First-principles data

At the PBEsol ΔSCF on r2SCAN+rVV10 geometries level, a surface Ti atom (bonded to 4 O, and to 2 F of the adsorbate; 1.6 Å below the adsorbate-free surface's top heavy atom) beside reacted NF3 (split into NO (with O from the slab, with no bond to the surface) and 3 × F (on Ti)) on hydroxylated anatase TiO2(001), with 4.7 terminal OH per nm² (coverage 0.78 per nm²) (remark: its lab check passed, but had no case like this; the real surface's full reconstruction is left out; its calibration, in a metal, may not carry over; other products may be lower; less sure for a transition metal in a compound) shows a Ti 2p3/2 BE (vs. E_vac of the adsorbate-free surface, one-point calibration to experiment) of 463.20 eV.